DFT results

the reaction CH3N(CH2)CH2CH2N* → CH2N(CH2)CH2CH2N* + H* on Co/Si-terminated CoSi2(110); harmonic transition-state theory on rev-vdW-DF2 (remark: this method missed its lab check on barriers); log10(k<sub>f</sub>/s⁻¹) at 200 °C: 2.9; log10(k<sub>f</sub>/s⁻¹) at 300 °C: 4.6; log10(k<sub>f</sub>/s⁻¹) at 400 °C: 5.8; log10 of the reverse reaction rate per site in s⁻¹ at unit coverages and 300 °C: 6.6
diamond cubic Si, substitutional In complexed with substitutional Bi, charge 0, atom: In with 3 Si at 2.49 Å and 1 Bi at 2.79 Å, part of the defect; PBEsol ΔSCF on r²SCAN geometries (remark: such values missed their lab check, which had only other elements; one k-point can split like atoms by about 0.3 eV); In 3d binding energy minus that of indium substituting for silicon in charge state -1: 0.58 eV
amorphous InGaO_x (In/Ga = 1/5), Ga atom (bonded to 5 O at 1.85 to 2.00 Å), no defects, quench #8; LAK on r²SCAN geometries (remark: such values missed their lab check; a learned potential made the glass); ⁷¹Ga C_Q: 12.4 MHz
monoclinic ZrO2 (space group P21/c), Si on Zr's site next to Y on Zr's site, charge 0, spin 1/2, about C1 symmetry, nucleus: Si with 4 O at 1.63 to 1.69 Å, part of the defect, 3.23 Å from the atom with the most spin; DD-PBE0 on HSE06 geometries (remark: a lower, rearranged state exists); atomic spin population (Voronoi partitioning): -0.001 electrons
hydrogenated amorphous silicon carbide (SiC:H) with 42% H (modelled as Si40C44H60), reaction Si-C + CH3OH → Si-OCH3 + H-C of one molecule with one Si-C bond, at one 1.89 Å bond picked as typical, with the attacked Si bonded to 4 C, and the leaving C to 2 H and 2 Si at angles of 105°, 107° and 115° to the bond; r²SCAN+rVV10 (remark: this method missed its lab check on reaction energies; the glass is a bond-switching model; other bonds change too); reaction energy ΔE referenced to the isolated molecule and the bare glass, negative if favorable: 1.35 eV
hexagonal GaN, Ga-site Li complexed with Ga-site Ge, net magnetization 2 μB (q = +1), 1 μB (q = 0); DD-r²SCAN + one-dimensional multiphonon theory with HSE06 coupling (remark: the carrier changes its orbital on the way; from an extrapolated curve; such values missed their lab check badly, and real capture can be far faster); direct NMP hole capture cross section, 300 K, charge state 0: 3.2e-15 cm²
theta-Al<sub>2</sub>O<sub>3</sub> (space group No. 12), Al-site Mg, 6-fold O-coordinated Al site, mean distance 1.93 Å, total magnetic moment 1 μB for q = 0 and 0 μB for q = -1; DD-r²SCAN; ΔQ (0/-1): 1.71 amu^½ Å; max. atomic displacement, 0/-1: 0.19 Å
gas-phase protolysis Ti(N(CH3)2)2Cl2 + HI → Ti(N(CH3)2)Cl2I + HN(CH3)2; ωB97M-V//ωB97X-D3(BJ) (remark: this method missed its lab check on transition metals' reaction enthalpies); ΔH of reaction at 298 K: -35.6 kJ/mol; free enthalpy of reaction Δ<sub>r</sub>G at 100 °C and 1 bar: -44.6 kJ/mol; free enthalpy of reaction Δ<sub>r</sub>G at 200 °C and 1 bar: -46.9 kJ/mol; free enthalpy of reaction Δ<sub>r</sub>G at 300 °C and 1 bar: -49.0 kJ/mol; free enthalpy of reaction Δ<sub>r</sub>G at 400 °C and 1 bar: -51.0 kJ/mol
(-111)-oriented monoclinic HfO<sub>2</sub> with a hydroxylated surface holding 2.3 terminal OH, 2.3 bridged OH and 2.3 H<sub>2</sub>O per square nanometre, O atom (bonded to H and C, and to Hf of the surface) of intact adsorbed MeOH, surface coverage 0.76 nm⁻²; PBEsol ΔSCF on r²SCAN+rVV10 geometries (remark: not checked against measurements); shift in oxygen 1s binding energy from that of oxygen bonded to hydrogen and carbon in methanol vapour: -0.54 eV
β-Si<sub>3</sub>N<sub>4</sub>, Si-site Nb, charge 0, spin 1/2, about Cs symmetry, nucleus: Nb with 5 N at 1.94 to 2.76 Å, part of the defect and with the most spin; PBEsol on HSE06 geometries (remark: transition-metal guests' couplings missed their lab check; the orbital term is left out, and may be large); anisotropic hyperfine constant b of ⁹³Nb (A∥ = a + 2b): 81.3 MHz
reaction AlH2(iPr-amd)* → AlH(iPr-amd)* + H* on Al-terminated NiAl(100), iPr-amd: N,N'-diisopropylacetamidinate; harmonic transition-state theory on r²SCAN+rVV10//rev-vdW-DF2 (remark: the same calculation in rev-vdW-DF2 missed its lab check on barriers; the barrier may be far too high, as the path may not begin at the reactant's lowest pose); log10(k<sub>f</sub>/s⁻¹) at 200 °C: 6.9; log10(k<sub>f</sub>/s⁻¹) at 300 °C: 8.1; log10(k<sub>f</sub>/s⁻¹) at 400 °C: 8.8; log10 of the reverse reaction rate per site in s⁻¹ at unit coverages and 300 °C: 6.7; log10 of the reaction probability per gas-surface collision at 300 °C: 0.0
CHC adsorbed on Sc/Si-terminated ScSi(010) (axes c < a < b); RPBE//rev-vdW-DF2 (remark: the same calculation in rev-vdW-DF2 missed its lab check); formation energy w.r.t. CH<sub>4</sub>(g) + H<sub>2</sub>(g): 3.53 eV
amorphous InZnO_x (In/Zn = 1/2), O atom (bonded to 1 In and 3 Zn at 2.05 to 2.16 Å), no defects, quench #6; r²SCAN with semicore states (remark: such values missed their lab check; a learned potential made the glass); C_Q(¹⁷O): 5.71 MHz
Mg diffusion along the coincident-site Cu(111)/Si<sub>3</sub>N<sub>4</sub>(0001) heterointerface (β-Si<sub>3</sub>N<sub>4</sub>), 9:1 supercell match, relative rotation 0°, with the strain (-0.3% and -0.3%) applied to Si<sub>3</sub>N<sub>4</sub>; DFT (r2SCAN) (remark: this method missed its lab check; an idealized interface; may depend on the cell's width); relative stability of the Mg interstitial/interstitialcy (energy above the lowest-energy Mg state there): 0.43 eV
gas-phase dissociative ionization e⁻ + Sn(NMe2)3 → Sn(NMe2)2 + NMe2⁺ (rearranged) + 2 e⁻; PBE0-D3(BJ)//ωB97X-D3(BJ) (remark: not checked against measurements); thermodynamic energy threshold E<sub>thr</sub> at 0 K: 6.70 eV
WSi2 (space group I4/mmm), C11b structure, in tension along [111], other stresses relaxed; DFT (r2SCAN); stored elastic energy at 1% elongation: 2.2 meV atom⁻¹; stored elastic energy at 2.5% elongation: 13.1 meV atom⁻¹; stored elastic energy at 5% elongation: 49.4 meV atom⁻¹; stored elastic energy at 7.5% elongation: 103.3 meV atom⁻¹; stored elastic energy at 10% elongation: 170.0 meV atom⁻¹